Sr₂AgAu₅Ga₈ [I4mm, tetragonal] by GGA-PBEsol => density of states within about 0.4 eV of the Fermi level 0.363 states/eV per atom, energy of mixing from SrAg3Ga4 and SrAu3Ga4 in the P4/mmm structure -1.796 meV/atom
Na₂MnTiS₄ [P2/m, monoclinic], silver incorporated on the manganese sublattice (Ag_Mn), substitution level 1/4 by r²SCAN => substitution energy 2.65 eV
Ti₂PtNiAl₂ [P6̄m2, hexagonal] by HSE => calculated band gap 0.00 eV
TaW₂Mo₃ [P4/mmm, tetragonal], titanium incorporated on the tantalum sublattice (Ti_Ta), substitution level 1/4 by r2SCAN-L (remark: doubtful: it includes the strain energy of another functional's geometry) => substitution energy -0.10 eV